| compound | symmetry | case | functional | remark | result | expt. |
|---|---|---|---|---|---|---|
| (La, Nb)-codoped t-HfO2 (P42/nmc) with dopants on 6.25% and 6.25% of cation sites, respectively | - | fully relaxed, single Hf28La2Nb2O64 SQS | HSE | not checked against measurements; the tetragonal cell is distorted, and is tetragonal only on average | smallest of the three pseudocubic lattice parameters 5.100 Å; intermediate pseudocubic lattice constant 5.119 Å; longest cell edge in the pseudocubic setting 5.217 Å | - |
| gas-phase reaction Hf(OMe)4 → Hf(OMe)3 + OMe | - | - | PBE0-D3(BJ) | - | reactant Hf-O distance to the leaving group 1.916 Å; cumulative Wiberg-Mayer bond order of the leaving ligand to the remaining fragment 0.96; relaxed force constant of the cleaved bond, before cleavage 406 N/m; total Bader charge of the departing ligand in the reactant complex -0.67 e; vertical electronic dissociation energy (unrelaxed fragments) 504 kJ/mol | - |
| a-InGaZnO (In:Ga:Zn = 1:2:1) with one O atom replaced by Cl | - | O site whose first coordination shell was Ga, Ga, Zn and In at 1.95, 1.98, 2.03 and 2.16 Å, respectively | HSE | a learned potential made the glass; not checked against measurements; one site in one model | transition level ε(+/-) measured down from the CBM -0.51 eV | - |
| IrSi | Pnma | neutral silicon vacancy (VSi), Si chemical potential set to that of the pure element | r2SCAN+rVV10 on rescaled r2SCAN geometries | not checked against measurements | E_f 3.64 eV | - |
| alpha-quartz O2Si | - | gold-for-silicon substitution (AuSi), charge 0, spin 1/2, about C1 symmetry, nucleus: Si with 4 O at 1.60 to 1.65 Å, 4.81 Å from the atom with the most spin | PBEsol on HSE06 geometries | - | net spin within the atom's Voronoi cell 0.001 electrons | - |
| zinc blende BN | - | interstitial fluorine atom (F_{i}) | r²SCAN | - | QTAIM charge of the F atom with the defect in the +1 charge state -0.59 e; QTAIM charge of the F atom with the defect in the 0 charge state -0.81 e; QTAIM charge of the F atom with the defect in the -1 charge state -0.93 e | - |
| gas-phase ion-pair formation e⁻ + Al(NMe2) → Al⁺ + NMe2⁻ + e⁻ | - | - | B2GP-PLYP-D3(BJ)//ωB97X-D3(BJ) | not checked against measurements | 0 K thermochemical threshold energy 9.19 eV | - |
| H interstitial in low-density amorphous InGaZnO4 (5.53 g/cm³) | - | S6 (168-atom structural model) | r²SCAN | a learned potential made the glass; not checked against measurements; the RPA puts such levels lower in energy | E_CBM − ε(+1/-1) for the lowest-energy site at each q (hydride only at q = -1) -0.87 eV; thermodynamic (+1/-1) level measured downwards from the conduction band minimum, with the site optimized separately for each charge state -0.47 eV | - |
| polar orthorhombic (Pca21) ZrO2 with Fe on 18.8% of the cation sites and compensating vacancies on 4.69% of the O sites | - | fully relaxed (zero stress), one Zr26Fe6O61 SQS realization, single ferroelectric domain, Voigt axes 1 ∥ long lattice vector and 3 ∥ P counted from fluorite | r2SCAN+rVV10 | not checked against measurements | C44 62 GPa; C55 41 GPa; C66 87 GPa | - |
| rock salt MgO | - | interstitial phosphorus atom (P_{i}) | r2SCAN with HSE06 band edges | a lower state may be missing; an unsure finite-size correction; the host's gap may be too narrow | transition level ε(5+/3+) measured from the VBM 1.21 eV; transition level ε(5+/3+) measured down from the CBM 5.32 eV | - |
| clean Cu(111) | - | reaction [C2H5O]* + Hf(OtBu)4 → OtBu* + [C2H5O]Hf(OtBu)3 (Hf(OtBu)4 = tetrakis(tert-butoxo)hafnium) at a full inhibitor layer of ethanol (bound by EtOH → C2H5O* + ½ H2; 4.7 per nm²), less one molecule per cell,, surface cell area 1.48 nm², p = 10 Pa | transition-state theory on r2SCAN+rVV10 | not checked against measurements; with estimated vibrations | kB T² d ln k_des/dT for the gaseous product at 250 °C 1.09 eV; log10 of the product desorption prefactor in s⁻¹ (250 °C) 19.0; log10 of the desorption rate constant of the gaseous product in s⁻¹ at 250 °C 8.5 | - |
| amorphous oxide with a metal composition of In:Ga:Zn = 2:2:1 | - | metal atom (of those within 4 Å) whose 1s level changes most at interstitial H (charge +1) | r2SCAN ΔSCF | not checked against measurements; a learned potential made the glass; without the cell's charged background, about 0.2 eV higher per unit of positive charge; some sites include a lasting rearrangement of the glass | lowest In 3d binding energy shift among 11 In sites with respect to the In average in the defect-free film -0.19 eV; shift in In 3d core-electron binding energy (ΔCEBE) from the In average of the film without defects, maximum of 11 indium sites 0.69 eV; ΔEB(In 3d) relative to the In average in the defect-free film (mean of the 7 sites coordinated to 5 O) 0.37 eV; ΔEB(In 3d) relative to the In average in the defect-free film (mean of the 4 sites coordinated to 6 O) 0.03 eV; Zn 2p BE shift vs. the defect-free film's Zn mean (average of 10 Zn sites) 0.13 eV; lowest Zn 2p binding energy shift among 10 Zn sites with respect to the Zn average in the defect-free film -0.27 eV | - |
| molybdenum (111) surface with adsorbed CN | - | 1.2 nm² surface supercell | optB88-vdW//rev-vdW-DF2 | - | integral formation energy per adsorbate at 0.8 nm⁻² coverage, vs. CH4(g), NH3(g) and H2(g) 0.65 eV; integral formation energy per adsorbate at 3.3 nm⁻² coverage, vs. CH4(g), NH3(g) and H2(g) 0.51 eV; integral formation energy per adsorbate at 5.8 nm⁻² coverage, vs. CH4(g), NH3(g) and H2(g) 0.74 eV; integral formation energy per adsorbate at 7.5 nm⁻² coverage, vs. CH4(g), NH3(g) and H2(g) 0.84 eV; integral formation energy per adsorbate at 9.2 nm⁻² coverage, vs. CH4(g), NH3(g) and H2(g) 1.14 eV | - |
| β-N4Si3 | P63/m | arsenic-for-nitrogen substitution (AsN), charge -3, spin 1/2, on the N site with 3 Si at a mean 1.74 Å, about C1 symmetry, nucleus: Si with 4 N at 1.71 to 1.75 Å, 3.44 Å from the atom with the most spin | HSE | this charge is never the stable one; the isotropic part lacks core polarization | ²⁹Si A-tensor principal component of least magnitude -11.1 MHz; median-magnitude eigenvalue of A(²⁹Si) -11.3 MHz; largest-magnitude principal value of the ²⁹Si hyperfine tensor -14.7 MHz | - |
| CH3NC(CH3)NCH2 on the Co/Si-terminated (100) surface of CoSi | - | - | rev-vdW-DF2 | this method missed its lab check | chemisorption or physisorption energy (negative if bound) -3.12 eV; formation energy referenced to gas-phase CH4, NH3 and H2 3.02 eV | - |
| clean Ir(111) | - | Si atom (bonded to 2 H and 2 I) of intact adsorbed SiH2I2, adsorbed at a surface density of 0.98 × 10¹⁴ per cm² | r2SCAN ΔSCF on r2SCAN+rVV10 geometries | its lab check passed, but had no case like this; at best metastable, as a reacted form is lower | Si 2p3/2 binding energy (referenced to the Fermi level, calibrated to one measured line) 101.00 eV | - |
| Ru(0001), with a quarter layer of O in hcp hollows (2×2) | - | C atom (bonded to 2 H, C and Si) of intact adsorbed Si(nPr)Cl3, coverage 0.99 per nm² | RPBE ΔSCF on r2SCAN+rVV10 geometries | not checked against measurements; at best metastable, as a reacted form is lower | core-level C 1s binding-energy shift (relative to C bonded to 2 H, C and Si in gaseous Si(nPr)Cl3, after adding the adsorbate-free surface's work function) -1.03 eV | - |
| clean Si(001)-2×1 with a single C atom at the nearest non-bonded equivalent surface site | - | reaction SiH4(g) → SiH3* + H* (dissociative adsorption) at the two atoms of one dimer (bare Si and bare Si), surface cell area 2.36 nm² | r2SCAN+rVV10 | not checked against measurements | E_ads of the unreacted molecule (negative = bound) -0.39 eV; reaction energy with the separated reactants as the zero of energy, to the product -2.30 eV | - |
| HfZrO4 | Cmmm | Ge on Zr's site | r2SCAN with HSE06 band edges | the host's gap may be too narrow | transition level ε(0/2-) measured from the VBM 3.91 eV; transition level ε(0/2-) measured down from the CBM 1.39 eV | - |
| Si-C bond-breaking step in wet etching of low-k OSG (modeled by the SiF3-CH3 cluster) by aqueous F⁻ | - | explicit solvation by 3 further H2O, 1 mol dm⁻³ etchant, by an associative mechanism | ωB97M-V/SMD//B3LYP-D4 | this method missed its lab check | electronic complexation energy (reactant complex minus separated reactants) -18.2 kJ/mol; electronic energy of the first transition state relative to the separated reactants (Si-F forms and Si-O forms) 26.6 kJ/mol; ΔE_elec of the intermediate (adduct) vs. separated reactants -57.3 kJ/mol; electronic energy of TS2 (Si-C bond cleavage and H transfer) relative to the separated reactants 55.7 kJ/mol; electronic energy of the product complex relative to the isolated reactants -167.4 kJ/mol | - |
| wurtzite Al0.67Sc0.33N with substitutional Ca on 12.5% of cations, charge-compensated by N vacancies on 4.17% of the N sublattice | - | zero stress, single Al26Sc16Ca6N46 SQS, lowest-energy unconstrained switching path found, 48 f.u. reversed | HSE06 on r2SCAN+rVV10 geometries | not checked against measurements | barrier height for polarization switching 32.7 meV per formula unit | - |
| clean W(110) | - | diethyl disulfide adsorbed, 1.13 nm² surface unit cell | r2SCAN+rVV10 | a lower, reacted state exists | minimum S(molecule)–W(surface) distance 2.39 Å; largest adsorption-induced S–S bond stretch in the molecule 14 %; net Bader charge on the adsorbed molecule -0.54 e | - |
| amorphous oxide with a metal composition of In:Ga:Zn = 1:3:2 | - | Ga atom (bonded to 4 O; 3.37 Å from the defect) at an O vacancy holding one H (charge -1; as H on metal; the missing O was bonded to 1 Ga and 3 Zn; nearest metals Ga at 1.6 Å, Zn at 1.6 Å, Ga at 2.0 Å, Ga at 3.2 Å and Ga at 3.3 Å) | LAK on r2SCAN geometries | such values missed their lab check; a learned potential made the glass; it may ionize in a larger cell; metals trap two of the electrons, and in HSE06 such forms are almost never as stable as charge +1 | C_Q(⁷¹Ga) -11.8 MHz | - |
| electron-impact ion-pair formation from gas-phase SeH(NCO) yielding SeH⁺ and NCO⁻ | - | - | ωB97M-V//ωB97X-D3(BJ) | not checked against measurements | 0 K thermochemical threshold energy 8.72 eV | - |
| reaction Ru(EtCp)2(g) + SiH4(g) → RuSi(s) + 2 cyclo[C(CHCH3)CHCHCHCH](g) + 3 H2(g) | - | - | ωB97M-V with measured sublimation enthalpies and rev-vdW-DF2's formation energy of the solid | this method missed its lab check | ΔH(298 K) of reaction 1.18 eV | - |
| bare TiN(100) | - | reaction BuCHCH2 → C6H11* + H* (by C-H scission, on the surface's metal atoms; BuCHCH2 = 1-hexene), 1.16 nm² cell | rev-vdW-DF2//r2SCAN+rVV10 | r2SCAN+rVV10 missed its lab check on barriers | apparent barrier (transition state vs. separated reactants) 0.70 eV | - |
| B2 CuY | - | - | GGA-PBEsol | - | a-axis lattice constant 3.425 Å | a = 3.477 Å (CsCl type) |
| Al2Au2Sr | P4/nmm | DFT-r2SCAN optimised crystal structure | r2SCAN with spin–orbit coupling | - | ballistic conductance per unit area across the (001) plane 0.247 ×10¹⁵ S/m²; ballistic conductance per unit area across the (100) plane 0.586 ×10¹⁵ S/m²; ballistic conductance per unit area across the (110) plane 0.571 ×10¹⁵ S/m²; ballistic conductance per unit area across the (101) plane 0.559 ×10¹⁵ S/m²; ballistic conductance per unit area across the (111) plane 0.558 ×10¹⁵ S/m² | - |
| dissociative electron ionisation of an isolated ScHCl2 molecule giving neutral ScHCl, Cl⁺ and 2 outgoing electrons | - | - | ωB97M-V//ωB97X-D3(BJ) | not checked against measurements | 0 K thermochemical threshold energy 18.15 eV | - |
| orthorhombic ZrO2 (space group Pbca, antipolar) | - | epitaxially strained to the (111) plane of the polar phase at +1% biaxial strain, in its own lowest-energy orientation | DFT-LDA | not checked against measurements | smallest of the three pseudocubic lattice parameters 5.018 Å; intermediate pseudocubic lattice constant 5.049 Å; longest cell edge in the pseudocubic setting 5.233 Å | - |
| amorphous Zn2SiO4 | - | reaction Zn-O + H2O → Zn-OH + H-O of one molecule with one Zn-O bond, at one 1.9 Å bond picked as typical, with the attacked Zn bonded to 4 O, and the leaving O to 1 Si and 2 Zn at angles of 113° and 119° to the bond, with the molecule beside it, before it reacts | r2SCAN+rVV10 | a learned potential made the glass; other bonds change too | partial charge of the attacked zinc from Bader analysis 1.32 e; partial charge (Bader) on the leaving O -1.47 e; Bader charge on the O atom of the molecule -1.32 e; Bader charge on the transferred H atom 0.66 e | - |
| Cl-terminated Si0.5Ge0.5(100)-(2×1) (one Cl per dimer atom) | - | one impact of a neutral 25 eV Ar atom, incident along the normal, aimed at a point 0.1 Å from the highest atom, which is Cl, on a line that passes 0.10 Å from Cl 2.0 Å above the top and 0.75 Å from Ge at the top, slab at 0 K, depths below the host's highest atom, negative above it | r2SCAN molecular dynamics | one trajectory, not a mean | kinetic energy of the target slab 1.2 fs into the simulation 0.00 eV; kinetic energy of the target slab 7.1 fs into the simulation 0.00 eV; kinetic energy of the target slab 13 fs into the simulation 0.01 eV; kinetic energy of the target slab 19.3 fs into the simulation 0.58 eV; kinetic energy of the target slab 25.9 fs into the simulation 7.03 eV; kinetic energy of the target slab 38.2 fs into the simulation 16.43 eV | - |